Calculations on Rh(111) at 285 °C with RPBE harmonic vibrations yield a ν(C–O) of atop CO of 2027 cm^-1.
Calculations on Rh3Cu/Ir(111) (ε = −0.3%, T = 180 °C) with RPBE harmonic vibrations yield a ν(C–O) of atop CO of 2018 cm^-1.